First-principles data

adsorbate-free Ta(110), surface Ta atom (bonded to 10 Ta, and to Cl of the adsorbate; 0.1 Å above the adsorbate-free surface's top heavy atom; one of 9 alike) beside the adsorbed product of the step TaCl5 → TaCl4* + Cl*, adsorbed at a surface density of 0.81 × 10¹⁴ per cm² | r²SCAN+rVV10 (remark: the product may have lower forms) | minimum Ta–Ta bond length 2.81 Å | upper end of the Ta–Ta bond-length range 3.37 Å | surface–adsorbate Ta–Cl bond length 2.73 Å